Task: estimate the TASK result for trigonal GaMnInCl6 (No. 149).
Answer: largest spin moment on one atom 4.606 μB

Q: What does r²SCAN+rVV10 give for orthorhombic Al3RuNi (No. 63)?
A: The density of states within about 0.4 eV of the Fermi level is 0.479 states/eV per atom and the energy relative to the Cmmm order is 20.92 meV/atom.

Task: estimate the TM result for C8H24Cl2CuN4O8 (P-1) (remark: doubtful: it includes the strain energy of another functional's geometry).
Answer: formation energy -0.22 eV per atom

Task: estimate the r2SCAN result for ZrNi2Al5 (I4/mmm).
Answer: density of states within about 0.2 eV of the Fermi level 0.295 states/eV per atom